1. KFeSe₂ (C2/c, no. 15), -1% isotropic strain within the (001) plane: r²SCAN lattice constant a 7.290 Å, lattice constant b 11.66 Å, lattice constant c 5.678 Å, density 3.795 g/cm³, mean distance to the nearest neighbour 2.624 Å, shortest distance from Se to its first shell of neighbours 2.357 Å